Computed values

crystal	space group	functional	result
In₂AlF₅	P4/mmm	r2SCAN meta-GGA	average volume of indium atoms by Bader partitioning 28.3 Å³; average volume of aluminum atoms by Bader partitioning 3.0 Å³; average volume of fluorine atoms by Bader partitioning 14.6 Å³
Li₃NiIn₂O₆	C2/m	r2SCAN+U	max. atomic-sphere spin moment m_s 1.00 μB
RhPtZn₂	Fm3̄m	r2SCAN meta-GGA	perceptual lightness L* 79; color coordinate a* -2; yellowness (b*) 8; C* 8
C12H10CdN6O3	P-1	r2SCAN+rVV10	N 2p orbital occupancy per atom 3.5; barycentre of the filled part of the N 2p band referenced to the valence band edge E_v -3.76 eV; H 1s orbital occupancy per atom 0.6; barycentre of the filled part of the H 1s band referenced to the valence band edge E_v -5.65 eV
Mn₇Al₁₂	P1̄	r2SCAN meta-GGA	stiffness matrix element C24 -5.4 GPa; stiffness matrix element C25 5.7 GPa; stiffness matrix element C26 4.1 GPa; stiffness matrix element C34 -1.1 GPa; stiffness matrix element C35 2.1 GPa; stiffness matrix element C36 3.6 GPa
Sr₂ZnAsP	Cmc2₁	r2SCAN+rVV10	stiffness matrix element C44 25.0 GPa; stiffness matrix element C55 41.6 GPa; stiffness matrix element C66 40.8 GPa
BaAgSi₃	I4mm	r2SCAN meta-GGA	incompressibility 71 GPa
Hf2Co2Ga	Immm	r2SCAN meta-GGA	V_zz at the Hf nucleus 6.71 ×10²¹ V/m²; electric field gradient asymmetry η at the hafnium nucleus 0.79; Hf quadrupolar coupling constant C_Q (absolute value) 546 MHz; position of the highest-frequency peak in the hafnium NQR spectrum 109 MHz; V_zz at the Co nucleus 2.53 ×10²¹ V/m²; electric field gradient asymmetry η at the cobalt nucleus 0.63